Computed values

Q: What does r2SCAN ΔSCF on r2SCAN+rVV10 geometries give for a surface Cu atom (bonded to O, and to C of the adsorbate; 0.5 Å below the adsorbate-free surface's top heavy atom) beside intact adsorbed hexafluoroacetylacetone (enol) on bare Cu2O(111) surface (at a coverage of 0.81/nm²) (remark: its lab check passed, but had no case like this; another termination may be more stable; the surface is metastable, as it has a lower form; includes a rearrangement of the slab; at best metastable, as a reacted form is lower; less sure for a transition metal in a compound)?
A: The Cu 2p3/2 core-level shift with respect to the substrate line is 0.46 eV, the initial-state component of the Cu 2p3/2 binding energy shift with respect to the substrate line is -0.03 eV and the final-state term of ΔEB(Cu 2p3/2) relative to the substrate peak is 0.49 eV.